At the r²SCAN+U level, monoclinic BaCaMoF7 (space group P21/c, monoclinic) shows a conduction-band effective mass of 29.00 m_e.
According to r²SCAN+U, GaVO3 (space group P63/mmc) (remark: elastically unstable) has a density of 5.40 g/cm3.
According to r²SCAN, monoclinic Pd8Zn2In (space group C2/m, monoclinic) has an enthalpy of formation of -0.42 eV per atom.
At the r²SCAN level, TaCuZnGa (space group Pmmm) shows a ħω_p of 4.65 eV, a square root of the mean-square Fermi velocity of 6.16 ×10⁵ m/s, a product of resistivity and mean free path of 15.3 ×10⁻¹⁶ Ω m², a smallest intraband plasma frequency of 4.08 eV, a maximum plasma frequency of 4.99 eV and a resistivity scaling figure of merit ρλ for the best axis of 12.8 ×10⁻¹⁶ Ω m².
At the HSE06 level, tetragonal SrAlAmO4 (space group I4mm, tetragonal) shows a calculated band gap of 3.04 eV.
According to r²SCAN, cubic Ta3SiN4 (space group Pm-3m, cubic) has a shortest Si–N bond length of 2.20 Å and a shortest Ta–N bond length of 2.20 Å.
According to r²SCAN, monoclinic LaPt2GeSb (space group P21/m, monoclinic) has an ε_2 at 3 eV excluding the intraband (Drude) term of 11 and an ε_2 at 5 eV excluding the intraband (Drude) term of 8.2.
At the r²SCAN+U shifted to the HSE06 gap level, tetragonal Cs2KFeOF5 (space group I4mm, tetragonal) shows a direct absorption onset at α = 1 μm⁻¹ of 3.75 eV, a calculated excess of the optical onset over the energy gap of 0.09 eV, a direct absorption onset at α = 10 μm⁻¹ of 5.07 eV, an optical absorption coefficient for vertical transitions at a wavelength of 589 nm of 0.00 per μm and an ideal solar cell efficiency for a 0.5 μm thick absorber with direct absorption only of 0.3 %.
At the HSE06 level, orthorhombic W2O3(PO4)2 (space group Pnma, orthorhombic) shows a calculated band gap of 3.98 eV.
At the r²SCAN+rVV10 level, MnS6Br2 (space group C2/m) shows an in-plane conduction-band effective mass of 1.1 m_e, a conduction-band density-of-states effective mass of 1.2 m_e, a CB effective density of states at 300 K of 3.4e+19 cm⁻³, a separation between the lowest conduction band and the next one of the same spin of 0.15 eV, an effective hole mass of 3.6 m_e and an in-plane effective mass of holes of 3.2 m_e.
At the r²SCAN level, tetragonal LaRhC2 (space group P41, tetragonal) shows a number of 5d electrons per lanthanum atom in filled states of 1.8, a normalized first moment of the occupied La 5d projected density of states about E_F of -3.56 eV, a number of 4f electrons per lanthanum atom in filled states of 0.2, a normalized first moment of the occupied La 4f projected density of states about E_F of -2.25 eV, a number of 4d electrons per rhodium atom in filled states of 8.0 and a normalized first moment of the occupied Rh 4d projected density of states about E_F of -2.93 eV.
At the r²SCAN+rVV10 level, monoclinic La6Bi3SbAs2 (space group C2/m, monoclinic) shows a shortest La–As bond length of 3.11 Å, a shortest La–Sb bond length of 3.22 Å and a shortest La–Bi bond length of 3.25 Å.